DFT results

Crystal; experimental value; Functional; Remark; Spin moment of Dy [μB]
hcp Dy; ordered moment 9.5 μB (for Dy, same in ferromagnetic and helical states, neutron diffraction); RPBE; 4f moments left out; 0.00